According to linear response in PBEsol, Ba₂BeSi₃ (Imm2, #44) has an electron-phonon interaction constant λ of 0.43. At the linear response in PBEsol level, Al₂Li₃ (R-3m, #166) shows an electron-phonon interaction constant λ of 0.26. At the linear response in PBEsol level, AgF₃Rb (I4/mcm, #140) shows an electron-phonon interaction constant λ of 0.44. At the linear response in r2SCAN level, CaBeSi (P-6m2) shows an electron-phonon interaction constant λ of 0.39.